compound & space group & case & method & result \\
\hline
V5W3Pd4 & I4mm & I4mm site ordering, fraction of unlike pairs = 33% & hybrid DFT (HSE06) & D(E) averaged from about 0.4 eV below to about 0.4 eV above EF 0.525 states/eV per atom \\
Mg8Pt4Pd2ZnIn & P2/m & - & BEEF-vdW & D(E) averaged from about 0.4 eV below to about 0.4 eV above EF 0.326 states/eV per atom \\
W2NiPt & I4/mmm & - & DFT (PBEsol) & D(E) averaged from about 0.4 eV below to about 0.4 eV above EF 0.815 states/eV per atom; E − E(Pmmm ordering) 12.09 meV/atom \\
TaNb2Mo8 & C2/m & - & r2SCAN+SOC & D(E) averaged from about 0.4 eV below to about 0.4 eV above EF 0.491 states/eV per atom \\
La2Cu2O5 & Pbam & (001) biaxial strain, ε = +2.4% & HSE12s+SOC & D(E) averaged from about 0.4 eV below to about 0.4 eV above EF 0.191 states/eV per atom \\
Fe7GaAl4 & P-3m1 & - & DFT (r2SCAN) & D(E) averaged from about 0.4 eV below to about 0.4 eV above EF 0.558 states/eV per atom; electron spin polarization in an energy window around EF -43.23 %; highest spin magnetic moment among all atomic sites 2.663 μ_B \\
Mg2Ge (magnesium germanide) & Pnma & - & optB88-vdW & D(E) averaged from about 0.4 eV below to about 0.4 eV above EF 0.205 states/eV per atom \\
La3YAu4Ge4 & C2/m & - & optB86b-vdW & D(E) averaged from about 0.4 eV below to about 0.4 eV above EF 0.487 states/eV per atom \\
GdCo2Ge2 & I4/mmm & - & DFT (r2SCAN) & D(E) averaged from about 0.4 eV below to about 0.4 eV above EF 0.579 states/eV per atom; highest spin magnetic moment among all atomic sites 7.184 μ_B \\
FeNi2B & Pnma & - & DFT (PBEsol) & D(E) averaged from about 0.4 eV below to about 0.4 eV above EF 0.795 states/eV per atom; electron spin polarization in an energy window around EF -48.83 %; highest spin magnetic moment among all atomic sites 2.278 μ_B \\
LaPdSn4 & Cmcm & - & GAM & D(E) averaged from about 0.4 eV below to about 0.4 eV above EF 0.556 states/eV per atom \\
YB2 (yttrium diboride) & P6/mmm & at the lattice parameters of NpB2 & AM05 & D(E) averaged from about 0.4 eV below to about 0.4 eV above EF 0.487 states/eV per atom \\
AgAuAl & Cmcm & - & DFT (r2SCAN) & D(E) averaged from about 0.4 eV below to about 0.4 eV above EF 0.231 states/eV per atom; E − E(Fmm2 ordering) -17.04 meV/atom \\
ordered Hf0.25Zr0.75P & P-3m1 & - & DFT (PBEsol) & D(E) averaged from about 0.4 eV below to about 0.4 eV above EF 0.290 states/eV per atom \\
In3B5P6As2 & R3m & - & AM05 & D(E) averaged from about 0.4 eV below to about 0.4 eV above EF 0.209 states/eV per atom \\
PdV7Ge4 & P-3m1 & at the lattice parameters of PdNi7Ge4 & DFT (PBEsol) & D(E) averaged from about 0.4 eV below to about 0.4 eV above EF 0.904 states/eV per atom \\